Computed values

Task: estimate the PBEsol ΔSCF on r2SCAN+rVV10 geometries result for an F atom (in F3S; bonded to S; F-S 1.60 Å) of reacted SF4 (split into F3S (on O) and F (on Al)) on bare α-Al2O3(0001) (coverage 0.73 per nm²) (remark: its lab check passed, but had no case like this; other products may be lower).
Answer: core-level F 1s binding energy (from the vacuum level of the adsorbate-free surface, calibrated to one measured line) 691.97 eV